[DFT-r2SCAN] Ce4PaO10 (I4/mmm): calculated band gap of the insulating spin channel = 2.63 eV
[DFT-r2SCAN] Ra2EuUO6 (P21/c): calculated band gap of the insulating spin channel = 3.75 eV
[r2SCAN+U] Fe7W(PO4)12 (P1): calculated band gap of the insulating spin channel = 0.29 eV
[DFT-r2SCAN] Li3CuU2S6 (P-1): calculated band gap of the insulating spin channel = 2.44 eV
[DFT-r2SCAN] Eu2O2S (P-3m1): calculated band gap of the insulating spin channel = 3.79 eV
[DFT-r2SCAN] Am2(CN2)3 (C2/m): calculated band gap of the insulating spin channel = 3.42 eV
[r2SCAN+U+rVV10] TlBaFe2Cl8 (C2/m): calculated band gap of the insulating spin channel = 4.72 eV
[r2SCAN+U] RbNi3(CO3)4 (R32): calculated band gap of the insulating spin channel = 3.92 eV